Computed values

[a learned potential] amorphous Al0.66Mg0.23Si0.11O1.44: specific mass = 2.817 g/cm3, atomic density = 83.57 atoms/nm³, mean coordination number (CN) of cations = 4.375
[r²SCAN with HSE06's shift] amorphous As0.4Ge0.3Se0.3 (remark: a learned potential made the glass; this method failed a lab check: Tauc gap, between like materials): calculated Tauc optical gap = 0.914 eV